Simulation summary

| Formula | Space group | System | Theory | Result | lab value |
|---|---|---|---|---|---|
| Mn2In2O7 | Fd-3m | gap: G0W0, wavelength: 589, thickness: 30 | r2SCAN+rVV10 with independent particles and G0W0's gap | polarization anisotropy of the absorption onset 0.00 eV; α at λ = 589 nm 0.00 per μm; photovoltaic efficiency limit for an absorber thickness of 30 nm 0.51 %; ion-clamped dielectric constant within the independent-particle approximation (IPA) 6.22 | - |
| In₂TeSe₄ | I4/m | - | r2SCAN with independent particles and HSE06's gap | polarization anisotropy of the absorption onset 0.05 eV; ion-clamped dielectric constant within the independent-particle approximation (IPA) 9.31; photovoltaic efficiency limit for an absorber thickness of 500 nm 16.6 %; α at λ = 589 nm 0.00 per μm | - |
| SbSiTe₃ | R3̄ | - | r2SCAN+D4 with independent particles and HSE06's gap | polarization anisotropy of the absorption onset 0.20 eV; photovoltaic efficiency limit for an absorber thickness of 500 nm 25.4 %; ion-clamped dielectric constant within the independent-particle approximation (IPA) 15.90; α at λ = 589 nm 35.99 per μm | - |
| Sr(IO₃)₂·H₂O | P2₁/c | gap: own, wavelength: 589, thickness: 500 | r2SCAN with independent particles and r2SCAN0's gap | polarization anisotropy of the absorption onset 0.14 eV; α at λ = 589 nm 0.00 per μm; photovoltaic efficiency limit for an absorber thickness of 500 nm 0.0 %; ion-clamped dielectric constant within the independent-particle approximation (IPA) 3.08; νd 47.7 | - |
| La₂Sn₂O₇ | P2₁/c | gap: HSE06, wavelength: 589, thickness: 500 | r2SCAN with independent particles and HSE06's gap | polarization anisotropy of the absorption onset 0.56 eV; α at λ = 589 nm 0.00 per μm; photovoltaic efficiency limit for an absorber thickness of 500 nm 0.4 %; ion-clamped dielectric constant within the independent-particle approximation (IPA) 3.82; νd 31.4 | - |
| In₂GeTe | I4̄2d | gap: HSE06, wavelength: 589, thickness: 500 | r2SCAN with independent particles and HSE06's gap | polarization anisotropy of the absorption onset 0.11 eV; α at λ = 589 nm 38.16 per μm; photovoltaic efficiency limit for an absorber thickness of 500 nm 8.7 %; ion-clamped dielectric constant within the independent-particle approximation (IPA) 13.47 | - |
| AlTa₂O₆ | P4₂/mnm | gap: HSE06, wavelength: 589, thickness: 500 | r2SCAN with independent particles and HSE06's gap | polarization anisotropy of the absorption onset 0.07 eV; α at λ = 589 nm 7.76 per μm; photovoltaic efficiency limit for an absorber thickness of 500 nm 27.9 %; ion-clamped dielectric constant within the independent-particle approximation (IPA) 5.82 | - |
| Cu₂CoB₂O₆ | P2₁/c | - | r2SCAN+U with independent particles and r2SCAN+U's gap | polarization anisotropy of the absorption onset 0.10 eV; ion-clamped dielectric constant within the independent-particle approximation (IPA) 4.01; α at λ = 589 nm 7.82 per μm; photovoltaic efficiency limit for an absorber thickness of 30 nm 6.31 % | - |
| ordered ZnSnSb₀.₅P₁.₅ | C2 | - | r2SCAN with independent particles and G0W0's gap | polarization anisotropy of the absorption onset 0.17 eV; ion-clamped dielectric constant within the independent-particle approximation (IPA) 11.53; photovoltaic efficiency limit for an absorber thickness of 30 nm 10.2 %; α at λ = 589 nm 10.37 per μm | - |
| hexagonal Li2O2 | P63/mmc | gap: HSE06, wavelength: 589, thickness: 500 | r2SCAN with independent particles and HSE06's gap | polarization anisotropy of the absorption onset 0.63 eV; α at λ = 589 nm 0.00 per μm; photovoltaic efficiency limit for an absorber thickness of 500 nm 0.0 %; ion-clamped dielectric constant within the independent-particle approximation (IPA) 2.69; νd 49.7 | - |
| Ag₂BeSiTe₄ | I4̄ | gap: HSE06, wavelength: 589, thickness: 500 | r2SCAN with independent particles and HSE06's gap | polarization anisotropy of the absorption onset 0.20 eV; α at λ = 589 nm 0.75 per μm; photovoltaic efficiency limit for an absorber thickness of 500 nm 16.8 %; ion-clamped dielectric constant within the independent-particle approximation (IPA) 8.55 | - |
| zircon-type ZrSiO₄ | - | gap: HSE06, wavelength: 589, thickness: 500 | r2SCAN with independent particles and HSE06's gap | polarization anisotropy of the absorption onset 0.01 eV; α at λ = 589 nm 0.00 per μm; photovoltaic efficiency limit for an absorber thickness of 500 nm 0.0 %; ion-clamped dielectric constant within the independent-particle approximation (IPA) 3.57; νd 51.5 | electronic permittivity 3.84 (zircon, above 10^12 Hz) |
| NaGaTeO₅ | C2/c | gap: HSE06, wavelength: 589, thickness: 500 | r2SCAN with independent particles and HSE06's gap | polarization anisotropy of the absorption onset 0.24 eV; α at λ = 589 nm 0.00 per μm; photovoltaic efficiency limit for an absorber thickness of 500 nm 0.0 %; ion-clamped dielectric constant within the independent-particle approximation (IPA) 3.16; νd 38.5 | - |
| Mg8V5O16 | P1 | - | r2SCAN+U with independent particles and r2SCAN+U's gap | polarization anisotropy of the absorption onset 0.25 eV; ion-clamped dielectric constant within the independent-particle approximation (IPA) 4.89; α at λ = 589 nm 0.89 per μm; photovoltaic efficiency limit for an absorber thickness of 30 nm 2.8 % | - |
| RbPbIO6 | P6322 | gap: HSE06, wavelength: 589, thickness: 500 | r2SCAN with independent particles and HSE06's gap | polarization anisotropy of the absorption onset 0.01 eV; α at λ = 589 nm 0.00 per μm; photovoltaic efficiency limit for an absorber thickness of 500 nm 0.6 %; ion-clamped dielectric constant within the independent-particle approximation (IPA) 3.23; νd 23.6 | - |
| Ca5Ga2As6 | Pbam | gap: HSE06, wavelength: 1100, thickness: 500 | r2SCAN with independent particles and HSE06's gap | polarization anisotropy of the absorption onset 0.09 eV; α at λ = 1100 nm 0.23 per μm; photovoltaic efficiency limit for an absorber thickness of 500 nm 14.7 %; ion-clamped dielectric constant within the independent-particle approximation (IPA) 10.21 | - |
| Al₂GeS | I4̄2d | gap: HSE06, wavelength: 589, thickness: 500 | r2SCAN with independent particles and HSE06's gap | polarization anisotropy of the absorption onset 0.20 eV; α at λ = 589 nm 0.00 per μm; photovoltaic efficiency limit for an absorber thickness of 500 nm 11.2 %; ion-clamped dielectric constant within the independent-particle approximation (IPA) 8.68 | - |
| zincblende InP | F4̄3m | - | r2SCAN+rVV10 with independent particles and HSE06's gap | polarization anisotropy of the absorption onset 0.00 eV; ion-clamped dielectric constant within the independent-particle approximation (IPA) 9.13; α at λ = 589 nm 4.82 per μm | electronic permittivity 9.5 (zincblende, 298 K) |
| ordered MgSn₀.₅Ge₀.₅P₂ | I4̄ | - | r2SCAN with independent particles and HSE06's gap | polarization anisotropy of the absorption onset 0.12 eV; ion-clamped dielectric constant within the independent-particle approximation (IPA) 8.15; photovoltaic efficiency limit for an absorber thickness of 500 nm 10.9 %; α at λ = 589 nm 0.00 per μm | - |
| In2S3 | R-3c | - | r2SCAN+rVV10 with independent particles and HSE06's gap | polarization anisotropy of the absorption onset 0.23 eV; ion-clamped dielectric constant within the independent-particle approximation (IPA) 7.49; photovoltaic efficiency limit for an absorber thickness of 500 nm 18.9 %; α at λ = 589 nm 1.92 per μm | In2S3 (β, I41/amd): electronic permittivity 6.5 (300 K, n-type) |
| Cu₃MgV₄O₁₄ | P1 | - | r2SCAN+U with independent particles and r2SCAN+U's gap | polarization anisotropy of the absorption onset 0.06 eV; ion-clamped dielectric constant within the independent-particle approximation (IPA) 4.80; α at λ = 589 nm 0.00 per μm; photovoltaic efficiency limit for an absorber thickness of 50 nm 6.4 % | - |
| In2Mo3O12 | Pbcn | gap: HSE06, wavelength: 589, thickness: 500 | r2SCAN with independent particles and HSE06's gap | polarization anisotropy of the absorption onset 0.02 eV; α at λ = 589 nm 0.00 per μm; photovoltaic efficiency limit for an absorber thickness of 500 nm 0.0 %; ion-clamped dielectric constant within the independent-particle approximation (IPA) 3.20; νd 31.2 | - |
| Sr2GaTaO6 | I4/m | gap: HSE06, wavelength: 589, thickness: 500 | r2SCAN with independent particles and HSE06's gap | polarization anisotropy of the absorption onset 0.06 eV; α at λ = 589 nm 0.00 per μm; photovoltaic efficiency limit for an absorber thickness of 500 nm 0.0 %; ion-clamped dielectric constant within the independent-particle approximation (IPA) 3.96; νd 41.3 | - |
| Tl2Cu3(SeO3)6 | P-1 | - | r2SCAN+U with independent particles and r2SCAN+U's gap | polarization anisotropy of the absorption onset 0.18 eV; ion-clamped dielectric constant within the independent-particle approximation (IPA) 4.42; α at λ = 589 nm 0.00 per μm; photovoltaic efficiency limit for an absorber thickness of 50 nm 8.2 % | - |
| Ba₃SeO₆ | R3̄ | gap: HSE06, wavelength: 198, thickness: 500 | r2SCAN with independent particles and HSE06's gap | polarization anisotropy of the absorption onset 0.02 eV; α at λ = 198 nm 25.93 per μm; photovoltaic efficiency limit for an absorber thickness of 500 nm 0.0 %; ion-clamped dielectric constant within the independent-particle approximation (IPA) 3.72; νd 43.2 | - |
| alpha-SnWO₄ | - | gap: own, wavelength: 589, thickness: 500 | r2SCAN with independent particles and r2SCANh's gap | polarization anisotropy of the absorption onset 0.54 eV; α at λ = 589 nm 0.00 per μm; photovoltaic efficiency limit for an absorber thickness of 500 nm 13.3 %; ion-clamped dielectric constant within the independent-particle approximation (IPA) 6.17 | - |
| CuHgInTe₃ | Cm | - | r2SCAN with independent particles and HSE06's gap | polarization anisotropy of the absorption onset 0.15 eV; ion-clamped dielectric constant within the independent-particle approximation (IPA) 10.80; photovoltaic efficiency limit for an absorber thickness of 500 nm 21.6 %; α at λ = 589 nm 15.83 per μm | - |
| PbTi₂O₆ | C2/m | - | r2SCAN with independent particles and HSE06's gap | polarization anisotropy of the absorption onset 0.14 eV; ion-clamped dielectric constant within the independent-particle approximation (IPA) 5.59; photovoltaic efficiency limit for an absorber thickness of 500 nm 5.7 %; α at λ = 589 nm 0.00 per μm | - |
| chalcopyrite-type ZnSnP₂ | - | gap: HSE06, wavelength: 589, thickness: 500 | r2SCAN+rVV10 with independent particles and HSE06's gap | polarization anisotropy of the absorption onset 0.01 eV; α at λ = 589 nm 3.57 per μm; photovoltaic efficiency limit for an absorber thickness of 500 nm 26.2 %; ion-clamped dielectric constant within the independent-particle approximation (IPA) 9.90 | electronic permittivity 8.08 (chalcopyrite, 300 K) |
| Ag₂CdSnTe₃S | Cm | - | r2SCAN+rVV10 with independent particles and HSE06's gap | polarization anisotropy of the absorption onset 0.26 eV; ion-clamped dielectric constant within the independent-particle approximation (IPA) 9.50; photovoltaic efficiency limit for an absorber thickness of 500 nm 20.6 %; α at λ = 589 nm 18.04 per μm | - |
| Sr2Cu2ZrS5 | C2/m | - | r2SCAN with independent particles and HSE06's gap | polarization anisotropy of the absorption onset 0.16 eV; ion-clamped dielectric constant within the independent-particle approximation (IPA) 7.55; photovoltaic efficiency limit for an absorber thickness of 500 nm 22.0 %; α at λ = 589 nm 3.18 per μm | - |
| monoclinic NaSbS₂ | - | gap: HSE06, wavelength: 589, thickness: 500 | r2SCAN+rVV10 with independent particles and HSE06's gap | polarization anisotropy of the absorption onset 0.70 eV; α at λ = 589 nm 4.34 per μm; photovoltaic efficiency limit for an absorber thickness of 500 nm 23.2 %; ion-clamped dielectric constant within the independent-particle approximation (IPA) 7.78 | - |